Computed values

ωB97M-V/C-PCM//B3LYP-D4 run on In(OH)2(H2O)–SbH2 + H3O⁺(aq) (In–Sb acid hydrolysis, InSb cluster model), 3 further explicit waters, etchant at 1 mol/L, hydrolysis (remark: this method missed its lab check; includes the metal's uptake of water; the metal may hold too few waters) finished: Gibbs free energy of the reactant complex relative to the separated reactants at 25 °C = -62.5 kJ/mol, free-energy change at 25 °C from the separated reactants to the intermediate with the bond unbroken and no new group besides water on the metal = 29.5 kJ/mol, ΔG‡(TS2) with respect to the separated reactants for In–Sb bond scission at 25 °C = 41.4 kJ/mol, relative Gibbs energy of the post-reaction complex (25 °C, separated reactants as zero) = 16.9 kJ/mol
r2SCAN+rVV10 run on a-AlN, reaction Al-N + CH3OH → Al-OCH3 + H-N of one molecule with one Al-N bond, at one 1.89 Å bond picked as typical, with the attacked Al bonded to 4 N, and the leaving N to 4 Al at angles of 100°, 121° and 122° to the bond (remark: this method missed its lab check on reaction energies; a learned potential made the glass; other bonds change too; the search is unsure in glasses with a metal; the molecule falls apart with no barrier; the attacked bond doesn't fully break) finished: reaction free energy ΔG (T = 25 °C, p = 1 bar for each gas) = 5.87 eV, reaction free energy ΔG (T = 400 °C, p = 1 bar for each gas) = 6.68 eV, reaction free energy ΔG (T = 900 °C, p = 1 bar for each gas) = 7.72 eV
rev-vdW-DF2 run on outward diffusion of N at the Si-terminated tetragonal WSi2(112) surface, the most weakly bound atom of an adsorbed layer of 4.8 N atoms/nm² (4 per cell), with the others left on the surface, from its most stable site 2.15 to 4.3 Å deep to that up to 2.15 Å deep (remark: not checked against measurements) finished: overall energy barrier without zero-point correction = 0.65 eV, ZPE correction to the activation energy = -0.04 eV, attempt frequency at 300 °C = 9.2e+12 s⁻¹
HSE06 run on an O vacancy near the interface of amorphous HfO2 on amorphous In2O3, 1.0 Å into the amorphous HfO2 from interface 1, at a site bonded to 3 Hf + 1 In (remark: one site in one model) finished: net spin magnetic moment in charge state +1 = 1 μ_B, shortest distance between Hf atoms on opposite sides of the vacancy, charge state +1 = 3.48 Å, Hirshfeld spin on the main spin-bearing atom, In, q = +1 = 0.31 μ_B
rev-vdW-DF2//r2SCAN+rVV10 run on clean GaP(110), etch step (*Cl)2(*PH)GaCl → the surface without it + GaCl3(g) (GaCl3 leaving; once the site has reacted with 3 HCl), 1.25 nm² cell (remark: not checked against measurements; no saddle was found) finished: activation energy E_a = 1.60 eV
HSE06 run on diamond cubic Si [Fd-3m], Au on Si's site next to interstitial Na, in its lowest form at each charge (remark: the spin is unsure) finished: defect level E(0/-1) − E_v, hydrostatic strain with ΔV/V₀ = -1.5% = 0.806 eV, defect level E(0/-1) − E_v, hydrostatic strain with ΔV/V₀ = +1.5% = 0.782 eV, charge transition level ε(0/-1) relative to the VBM at -2% biaxial strain in the (001) plane, most favorable defect orientation = 0.835 eV, CTL (0/-1) from the valence band edge at -1% strain, [110] uniaxial loading, most favourable orientation = 0.719 eV, CTL (0/-1) from the valence band edge at +1% strain, [110] uniaxial loading, most favourable orientation = 0.797 eV
HSE06-D3(BJ)//r2SCAN+rVV10 with a CCSD(T) cluster correction run on α-cristobalite SiO2(101) slab terminated by 4.9 single Si–OH groups per nm² of surface, etch step (*O)SiCl3 + HF(g) → *OH + SiCl3F(g) (HF breaking the last Si-O back bond; once the site has reacted with 2 HCl), 1.63 nm² cell (remark: r2SCAN+rVV10 missed its lab check on barriers) finished: E(TS) − E(adsorbed reactants) = 1.84 eV, transition-state energy relative to the separated reactants = 1.26 eV, backward barrier from the surface-bound products = 1.47 eV
LAK on r2SCAN geometries run on low-density non-crystalline InGaZnO4 (mass density 5.53 g/cm³), Ga atom (with a share of the trapped electrons; neighbours O at 1.87, 1.91 and 1.92 Å; nearest metal Zn at 2.49 Å; 1.89 Å from the defect) at an O vacancy holding one H (charge -1; as H on metal; the missing O was bonded to 1 Ga and 2 Zn; nearest metals Zn at 1.2 Å, Zn at 1.8 Å, Ga at 1.9 Å, Zn at 3.3 Å and Ga at 3.8 Å) (remark: such values missed their lab check; a learned potential made the glass; it may ionize in a larger cell; metals trap two of the electrons, and in HSE06 such forms are almost never as stable as charge +1) finished: ⁷¹Ga quadrupole coupling C_Q (eQV_zz/h) = -20.7 MHz, asymmetry η_Q of the quadrupole coupling tensor = 0.21
DD-RSH-CAM run on sellaite (magnesium difluoride), Cd-on-Mg substitution (CdMg) (remark: this charge state isn't settled) finished: r_min(Cd–F), charge state q = -2 = 2.46 Å, Δr(Cd) from the lattice site, q = -2 = 0.76 Å
r²SCAN run on hexagonal zirconium boride (ZrB2) [P6/mmm, No. 191], Cd-on-B substitution (CdB), rich limits set by the pure elements or spontaneous vacancies, ignoring other compounds (remark: not checked against measurements; may not be converged with the cell's size) finished: Cd impurity formation energy in the Zr-rich limit, referenced to bulk Cd = 4.74 eV, Cd impurity formation energy in the B-rich limit, referenced to bulk Cd = 6.34 eV
r2SCAN+rVV10 run on α-AlF3(11-20), reaction Al(C2H5)* + 2 F* → Al vacancy + AlF2(C2H5)(g) at a top Al atom (originally bonded to 5 F), 1.39 nm² cell (remark: not checked against measurements) finished: energy to desorb the etch product = 4.26 eV
RPBE//rev-vdW-DF2 run on Al(CH3)2Cl* → Al(CH3)Cl* + CH3* on Al3Ta(110) with Al termination and a CH3 precoverage of 8.6 per nm², 1.4 nm² cell (remark: the layer has a lower arrangement that the search missed; the layer rearranges into a higher form than its reference, and a lower one may exist; the reactant is unbound in this method, so this means little) finished: activation barrier relative to the adsorbed reactant = 4.44 eV
transition-state theory with Eckart tunneling on PBE0-D3(BJ)//ωB97X-D3(BJ) run on gas-phase reaction Ga(C2H5)2F + HF → Ga(C2H5)F2 + C2H6 (remark: the same calculation in ωB97M-V missed its lab check on rates) finished: log10(k_∞/cm³ molecule⁻¹ s⁻¹) at 100 °C = -16.0, log10(k_∞/cm³ molecule⁻¹ s⁻¹) at 200 °C = -15.4, log10(k_∞/cm³ molecule⁻¹ s⁻¹) at 300 °C = -15.0, log10(k_∞/cm³ molecule⁻¹ s⁻¹) at 400 °C = -14.6
r2SCAN-D4/SMD//B3LYP-D4 with no outer waters and a literature proton hydration energy run on the aqueous equilibrium [Ce(C3H3O4)(H2O)7]³⁺ ⇌ [Ce(C3H3O4)(OH)(H2O)6]²⁺ + H⁺, ligand, in any protonation state: malonate (remark: the same calculation in ωB97M-V/SMD missed its lab check; the method's mean absolute error on like measurements is 4.0 log units) finished: acidity constant pK_a at 25 °C = -5.6
r²SCAN run on alpha-gallium mononitride, In-on-Ga substitution adjacent to a F-on-N substitution (InGa–FN), charge +2 finished: average partial charge from Bader analysis of 3 nitrogen atoms 2.6 Å away from the defect center = -1.58 e, average partial charge from Bader analysis of 2 gallium atoms 2.7 Å away from the defect center = 1.62 e, atoms-in-molecules (AIM) charge of one gallium atom 2.8 Å from the defect's center = 1.61 e, atoms-in-molecules (AIM) charge of one nitrogen atom 3.0 Å from the defect's center = -1.61 e, average partial charge from Bader analysis of 4 nitrogen atoms 3.3 Å away from the defect center = -1.60 e, average partial charge from Bader analysis of 2 nitrogen atoms 3.8 Å away from the defect center = -1.60 e
r2SCAN+rVV10 run on Ge(100)-(2×1), with one SH and one H on each dimer, and every SH on the same side of the row, band of the bend of SH bonded to Ge (2 modes per cell) at the reacting site before the step S-H* + MoO2Cl2 → S-MoO2Cl* + HCl, 1.3 nm² cell (remark: not checked against measurements) finished: IR intensity per cell with the field normal to the surface = 2.0 km/mol